Within DD-PBE0 on HSE06 geometries, the Zr-Y pair (Zr_{Al}–Y_{Al}) in 2H-aluminum nitride (charge 0, spin 1/2, about Cs symmetry, nucleus: Al with 4 N at 1.82 to 1.91 Å, 3.29 Å from the atom with the most spin, mean of 2 alike) (remark: the isotropic part lacks core polarization) is found to have an a_iso(²⁷Al) of 3.79 MHz and a ²⁷Al anisotropic hyperfine constant b (A∥ = a + 2b) of 0.94 MHz. Within PBEsol on HSE06 geometries, Ga on Al's site next to interstitial O in α-Al2O3 (space group R-3c) (charge +1, spin 1/2, about C1 symmetry, nucleus: Al with 6 O at 1.76 to 1.96 Å, 1.77 Å from the atom with the most spin) (remark: the isotropic part lacks core polarization) is found to have an a_iso(²⁷Al) of -11.6 MHz and a ²⁷Al anisotropic hyperfine constant b (A∥ = a + 2b) of 1.52 MHz.